Formula  Space group  System  Functional  Theoretical direct band gap [eV]
Mg₂ZnO₃  -  (001)-oriented film, ~9 Å slab cut parallel to {110} of the cubic parent structure, with Cd occupying the outermost Mg sites  PBE+rVV10L  0.210
ordered Ge₀.₅Si₀.₅O₂  I4₁md  -  HSE06  5.088